{"compound": "Se2Te2VW", "space_group": "P-6m2", "system": "neutral Se self-interstitial (Se_{i}), 24-site supercell, all Δμ = 0 relative to the elemental phases", "method": "r2SCAN", "remark": "doubtful: it includes the strain energy of another functional's geometry", "energy of formation [eV]": 2.08}
{"compound": "NbWAlC", "space_group": "P63mc", "system": "neutral Al-on-W antisite, 32-atom cell, from the pure elements", "method": "r2SCAN", "energy of formation [eV]": 0.62}
{"compound": "Ag2Cl6Re", "space_group": "R-3", "system": "2D sheet, 1L", "method": "LDA", "net magnetization [μ_B/atom]": 0.01}
{"compound": "TiTaCo6", "space_group": "P4/mmm", "method": "PBEsol", "atomic volume [Å³ per atom]": 11.3}
{"compound": "Ge2N4Si", "space_group": "P2_1/m", "system": "neutral missing Ge atom (v_{Ge}) (site 2 of 2), supercell size: 28 atoms", "method": "PBE+D3(BJ)", "total spin moment per cell [μ_B]": 4, "maximum site-projected spin moment [μ_B]": 0.333}
{"compound": "WZ aluminum arsenide (10-10) surface", "system": "thickness t = 13.9 Å", "method": "LDA", "surface energy per unit area [J/m^2]": 0.79}
{"compound": "Zr5C2N3", "space_group": "C2/m", "method": "PBEsol", "shortest interatomic distance d_min [Å]": 2.282}
{"compound": "AgAs2Co (11-20) surface", "space_group": "P-3m1", "system": "thickness t = 7.6 Å", "method": "LDA", "mean density of states in a window of roughly ±0.2 eV centred on EF [states/eV per atom]": 0.784}
{"compound": "rhombohedral bismuth (11-20) surface", "system": "thickness t = 11.3 Å", "method": "PBEsol", "remark": "doubtful", "mean density of states in a window of roughly ±0.2 eV centred on EF [states/eV per atom]": 0.131}
{"compound": "AgAu2Sn (001) surface", "space_group": "Cmcm", "system": "thickness t = 4.9 Å", "method": "PBEsol", "surface energy per unit area [J/m^2]": 0.70}
{"compound": "La2Al3In", "space_group": "Pmm2", "method": "RPBE", "mean density of states in a window of roughly ±0.4 eV centred on EF [states/eV per atom]": 0.613}
{"compound": "Ni2SeS", "space_group": "P-6m2", "system": "(11-20) surface, 7.1 Å film", "method": "PBE", "workfunction [eV]": 4.84}
{"compound": "O8PbSnZr2", "space_group": "Cmm2", "method": "PBEsol", "directional harmonic mean hole mass ⟨1/mh*⟩⁻¹ [m_e]": 1.760, "mixing energy relative to PbSn3O8 and PbZr3O8 in the Cmmm structure [meV per atom]": 21.97}
{"compound": "stannic oxide (SnO2)", "space_group": "Cmmm", "system": "neutral missing Sn atom (v_{Sn}) (site 2 of 2), -2.4% biaxial strain in the (110) plane, 24-atom supercell", "method": "MS2", "total spin moment per cell [μ_B]": 4, "maximum site-projected spin moment [μ_B]": 0.524}
{"compound": "C3HfTa2 (10-10) surface", "space_group": "P-3m1", "system": "thickness t = 5.5 Å", "method": "r2SCAN", "workfunction [eV]": 4.61}
{"compound": "BeTiB", "space_group": "P-6m2", "system": "(11-20) surface, 9.8 Å film", "method": "rSCAN", "workfunction [eV]": 4.41}